## ordered InAl0.5Ga0.5O3 (#146)
DFT (PBE) results
mean electron effective mass: 0.21 electron masses

## Sc3Al2GaN6 (#12)
DFT (PBEsol) results
mean electron effective mass: 0.23 electron masses

## laffittite (AgHgAsS3)
DFT (PBEsol) results
mean electron effective mass: 0.65 electron masses

## ScAlTaNbO8 (#3)
DFT (PBE) results
mean electron effective mass: 2.49 electron masses

## Mg3Zn3Al4N8 (C2)
DFT (PBEsol) results
mean electron effective mass: 0.22 electron masses

## ordered BeZnSe1.5Te0.5 (#25)
r2SCAN+D3(BJ) results
mean electron effective mass: 0.30 electron masses

## BiSbSe2Te (#160), two-dimensional (2D) nanosheet, 1L nanosheet
r2SCAN+D3(BJ) results
mean electron effective mass: 0.11 electron masses

## ordered AlSb0.75P0.25 (#215)
PBE+D3(BJ) results
mean electron effective mass: 0.20 electron masses

## half-Heusler lithium zinc phosphide
DFT (PBE) results
mean electron effective mass: 0.32 electron masses

## Mn2NbVO7 (#8)
DFT (PBEsol) results
mean electron effective mass: 2.01 electron masses

## Tl2BiAsCl8 (#71)
DFT-LDA results
mean electron effective mass: 0.42 electron masses

## Sn2GeSiO8 (Pm)
DFT (PBEsol) results
mean electron effective mass: 0.24 electron masses

## Sr2TiPbO6 (#99)
r2SCAN meta-GGA results
mean electron effective mass: 0.68 electron masses

## Li4Zn4AsP3 (P-43m)
DFT (PBE) results
mean electron effective mass: 0.25 electron masses

## ScIn2Al3N6 (P3m1)
r2SCAN meta-GGA results
mean electron effective mass: 0.28 electron masses

## 3R-tungsten(IV) sulfide
DFT-LDA results
remark: doubtful
mean electron effective mass: 0.53 electron masses

## wurtzite-stannite Li2CdGeS4
DFT (PBEsol) results
mean electron effective mass: 0.26 electron masses

## ordered SnS0.75Se1.25 (#6)
PBE+D3(BJ) results
mean electron effective mass: 0.29 electron masses

## Na8Se3S (Pm-3m)
DFT (PBEsol) results
mean electron effective mass: 0.24 electron masses

## Ge2SnN4 (#122)
DFT (PBE) results
mean electron effective mass: 0.13 electron masses

## ordered HfS1.5Se0.5 (#8), two-dimensional (2D) nanosheet, 1L nanosheet
PBE+D3(BJ) results
mean electron effective mass: 0.38 electron masses

## In4AsPO10 (#1)
DFT-LDA results
mean electron effective mass: 0.62 electron masses

## YGaO3 (R-3c)
BLYP results
mean electron effective mass: 0.49 electron masses

## Ge2BiSbS5 (#8)
DFT-LDA results
mean electron effective mass: 0.20 electron masses